Simulation summary

orthorhombic CsCdClI2 (Pmmm, orthorhombic) / PET-OMat-S (machine-learned potential) / volume 39.2 A^3/atom